First-principles data

optB88-vdW//r2SCAN+rVV10 gives the reaction [C2H3O2]* + MoF6 → F* + [C2H3O2]MoF5* at a full inhibitor layer of acetic acid (bound by AcOH + OH* → C2H3O2* + H2O; 5.4 per nm²) on a-Al2O3 with a surface OH coverage of 7.2 per nm² (in-plane cell area 1.11 nm²) (remark: not checked against measurements; from a constrained structure, not a true saddle; one patch of a glass that a learned potential made; the constraint may raise the top; the reference layer relaxed to a lower form; the slab has a lower form) an apparent activation energy relative to the separated reactants of 1.78 eV and a surface reaction barrier starting from the adsorbed state of 2.33 eV.
r2SCAN+rVV10 gives the reaction [C4H10O3P]H* + HfCp(NMe2)3 → [C4H10O3P]Hf(C5H5)(NMe2)2* + HNMe2 (HfCp(NMe2)3 = (cyclopentadienyl)tris(dimethylamido)hafnium) at a full inhibitor layer of butylphosphonic acid (bound by BuPO3H2 → PC4H10O3* + ½ H2; 5.7 per nm²) on bare (0001) face of ruthenium (in-plane cell area 1.57 nm²) (remark: not checked against measurements; from a constrained structure, not a true saddle; its electronic state is in doubt; the reference layer relaxed to a lower form) an apparent activation energy relative to the separated reactants of 5.58 eV and a surface reaction barrier starting from the adsorbed state of 6.22 eV.
rev-vdW-DF2//r2SCAN+rVV10 gives the reaction Mo(NtBu)2(NMe2)2 → Mo(NtBu)2(NMe2)* + NMe2* (Mo(NtBu)2(NMe2)2 = bis(tert-butylimido)bis(dimethylamido)molybdenum) at a full inhibitor layer of acetic acid (bound by AcOH → C2H3O2* + ½ H2; 5.6 per nm²) on TiN (100), bare (in-plane cell area 1.78 nm²) (remark: not checked against measurements; a higher saddle may lie on the way; a surface atom is drawn up, over an unknown barrier; from a constrained structure, not a true saddle; the inhibitors move aside, over an unknown barrier) an apparent activation energy relative to the separated reactants of 3.31 eV and a transition-state energy difference between the inhibited and uninhibited surfaces (inhibited − uninhibited, each at its best site) of 5.49 eV.
r2SCAN+rVV10 gives the reaction O-[C4H12NSi]* + HfCp2Cl2 → O-Hf(C5H5)2Cl* + [C4H12NSi]Cl (HfCp2Cl2 = dichlorobis(cyclopentadienyl)hafnium) at a full inhibitor layer of bis(dimethylamino)dimethylsilane (bound by SiMe2(NMe2)2 + H* → SiC4H12N* + C2H7N; 2.1 per nm²) on a-SiO2 with a surface OH coverage of 4.1 per nm² (in-plane cell area 1.45 nm²) (remark: not checked against measurements; a higher saddle may lie on the way; one patch of a glass that a learned potential made; the slab has a lower form) an apparent activation energy relative to the separated reactants of 2.39 eV and a surface reaction barrier starting from the adsorbed state of 3.25 eV.
HSE06-D3(BJ)//r2SCAN+rVV10 gives the reaction Mo(CO)6 → MoC6O6(NH2)* (in which the surface's Si-N bond parts, with what it took from the surface in brackets) at a full inhibitor layer of CF3COOH (bound by CF3COOH + NH2* → C2O2F3* + NH3; 3.4 per nm²), less one molecule per cell, on a-Si3N4 with an areal density of 4.3 per nm² for NH2 and 4.3 per nm² for NH (in-plane cell area 1.16 nm²) (remark: not checked against measurements; its edge-sharing tetrahedra may be unusually reactive; one patch of a glass that a learned potential made; the slab has a lower form) an apparent activation energy relative to the separated reactants of 1.63 eV, a surface reaction barrier starting from the adsorbed state of 2.29 eV, a transition-state energy difference between the inhibited and uninhibited surfaces (inhibited − uninhibited, each at its best site) of 0.75 eV and an energy change of reaction from isolated reactants to adsorbed products of -0.18 eV.
r2SCAN+rVV10 gives the reaction HfI4 → HfI4* (between the inhibitors) at a full inhibitor layer of (dimethylamino)trimethylsilane (bound by SiMe3(NMe2) → SiC5H14N* + ½ H2; 2.0 per nm²) on bare W(110) (1.48 nm² cell) (remark: not checked against measurements; the inhibitors move aside, over an unknown barrier; the top may be a constrained point on the way into the layer) an apparent activation energy relative to the separated reactants of -0.34 eV and a surface reaction barrier starting from the adsorbed state of 0.12 eV.
optB88-vdW//r2SCAN+rVV10 gives the reaction RuO4 → RuO3* + O* at a full inhibitor layer of butylphosphonic acid (bound by BuPO3H2 → PC4H10O3* + ½ H2; 5.4 per nm²) on bare Cu(111) (1.48 nm² cell) (remark: not checked against measurements; a higher saddle may lie on the way; from a constrained structure, not a true saddle; the inhibitors move aside, over an unknown barrier) an apparent activation energy relative to the separated reactants of 1.97 eV and a transition-state energy difference between the inhibited and uninhibited surfaces (inhibited − uninhibited, each at its best site) of 3.86 eV.
rev-vdW-DF2 on r2SCAN+rVV10 geometries predicts that the reaction Ta-O + HF → Ta-F + H-O of one molecule with one Ta-O bond in vitreous Ta2O5 (single typical site: bond length 2.07 Å, Ta under attack with 6 O neighbors, departing O with 3 Ta neighbors and angles to the bond of 106° and 106°) (remark: barely checked against measurements; a learned potential made the glass; other bonds change too; probably about 0.2 eV too low, to judge by coupled cluster on molecules; the search is unsure in glasses with a metal; the attacked bond doesn't fully break; a higher saddle may lie on the way) has a TS energy (relative to the isolated molecule and bare glass) of 1.49 eV and an activation energy E_a from the lowest-energy pre-reaction state at the bond of 1.59 eV.
optB88-vdW//r2SCAN+rVV10 gives the reaction Ru(EtCp)(NC4H4) → Ru(EtCp)* + NC4H4* (Ru(EtCp)(NC4H4) = (ethylcyclopentadienyl)(pyrrolyl)ruthenium) on bare Co(0001) (0.84 nm² cell) (remark: r2SCAN+rVV10 missed its lab check on barriers; from a constrained structure, not a true saddle) an apparent activation energy relative to the separated reactants of -1.88 eV.
optB88-vdW//r2SCAN+rVV10 predicts that the reaction Mo(C6H6)2 → C12H11Mo* + H* (by C-H scission) at a full inhibitor layer of acetic acid (bound by AcOH → C2H3O* + O* + ½ H2; 3.9 per nm²), less one molecule per cell, on bare (110) face of molybdenum (in-plane cell area 1.54 nm²) (remark: not checked against measurements; a spectator ligand has slipped on or left its metal; a structure isn't fully relaxed; an unconfirmed saddle; the inhibitors move aside, over an unknown barrier) has an apparent activation energy relative to the separated reactants of -0.97 eV and a transition-state energy difference between the inhibited and uninhibited surfaces (inhibited − uninhibited, each at its best site) of 1.66 eV.
ωB97M-V//r2SCAN+rVV10 gives the reaction O-[C4H12NSi]* + Hf(MeCp)2Me2 → O-Hf(MeCp)2Me* + [C4H12NSi]Me (Hf(MeCp)2Me2 = dimethylbis(methylcyclopentadienyl)hafnium) at a full inhibitor layer of bis(dimethylamino)dimethylsilane (bound by SiMe2(NMe2)2 + H* → SiC4H12N* + C2H7N; 1.7 per nm²) on a-HfO2 with a surface OH coverage of 6.7 per nm² (in-plane cell area 1.19 nm²) (remark: not checked against measurements; from a constrained structure, not a true saddle; one patch of a glass that a learned potential made; other bonds change too) an apparent activation energy relative to the separated reactants of 2.94 eV.
PBE0-D3(BJ) on r2SCAN+rVV10 geometries predicts that the reaction Ge-O + HF → Ge-F + H-O of one molecule with one Ge-O bond in amorphous GeO2 (at one 1.73 Å bond picked for a low transition state, with the attacked Ge bonded to 4 O, and the leaving O to 2 Ge at an angle of 130° to the bond) (remark: barely checked against measurements; a learned potential made the glass; other bonds change too; probably about 0.2 eV too low, to judge by coupled cluster on molecules; the attacked bond doesn't fully break) has a TS energy (relative to the isolated molecule and bare glass) of 0.03 eV and an activation energy E_a from the lowest-energy pre-reaction state at the bond of 0.49 eV.